DFT results

crystal; system; method; remark; result
Ge substituting for Al at the Σ3 (112)[1-10] symmetric tilt grain boundary in RhAl with the CsCl structure; one impurity atom per 0.87 nm²; RPBE; not checked against measurements; minimum segregation energy over all sites, relative to a substitutional site in bulk RhAl (negative if bound) -0.50 eV
substitutional Co on Rh sites at the RhAl(110)/O-terminated α-quartz SiO2(0001) coincidence interface; most open Rh site substituted (one solute per 1.25 nm²), 10:6 commensurate cells, misorientation 0°, SiO2 strains 0.9% and -1.1%; r²SCAN; "not checked against measurements; an idealized interface, with no sites tried inside the SiO2; the partner has distorted"; solute segregation energy, referenced to a substitutional site in bulk RhAl (negative values favour segregation) -1.75 eV